According to RPBE on r2SCAN geometries, substitutional Re on the Ta site in amorphous Ir45Ta55 (mean over sites) (remark: not checked against measurements; a learned potential made the glass; only 2 sites gave a value) has an E_sub (vs. bulk Re and bulk Ta) of -0.01 eV.

According to ωB97M-V/SMD//B3LYP-D4, the aqueous cleavage of the Sn-O bond of Sn(OH)3-OSn(OH)2CH3 (a cluster model of a tin-oxo resist) by F⁻ (3 further explicit waters, etchant at 1 mol/L, a path on which the metal first binds the new group) (remark: this method missed its lab check; the metal has fewer neighbors than in many solids, so may react far more easily than its film; the metal may hold too few waters; ωB97M-V's barriers on metals are below measured ones; forms with a further bridge, which can be much lower, were left out) has a largest free energy barrier at 25 °C measured from the reactants or any preceding minimum of 40.5 kJ mol⁻¹ and a base-10 logarithm of the per-bond Eyring rate in s⁻¹ at 25 °C and an etchant concentration of 1 mol L⁻¹ of 5.7.

At the r2SCAN+rVV10 level, the band of the Si-O stretch of OH bonded to Si (mixed with the bend of OH bonded to Si; motion of the slab's own bonds; the higher in wavenumber of 2 such; one mode per cell) at the reacting site after the step O-Hf(C5H5)(NMe2)2* → O-HfH(C5H5)(NMe2)* + MeN=CH2 (earlier: HfCp(NMe2)3 binds at O-H and loses NMe2 as HNMe2) on alpha-cristobalite SiO2 (101) surface carrying 4.9 × 10¹⁴ single silanols/cm² (1.6 nm² cell) (remark: the product may have lower forms) shows a mean length of the bonds involved in the stretch of 1.614 Å, an interatomic force constant along the bond axis, from the Cartesian Hessian of 28.2 eV/Å² and a participation of the named motion in the band of 48 %.

At the r²SCAN level, α-Ga2O3 (R-3c) with Zr on 6.25% of the Ga sites (2.6×10²¹ cm⁻³) (periodic array of neutral dopants, at the undoped r2SCAN lattice, no spin-orbit coupling) (remark: the same calculation in HSE06 missed its lab check) shows an electron optical mass (pristine host, rigid-band model, same carrier concentration) of 0.538 mₑ and an unscreened intraband plasma energy ħω_p of the dopant-free host with the Fermi level rigidly shifted to the same electron density of 2.58 eV.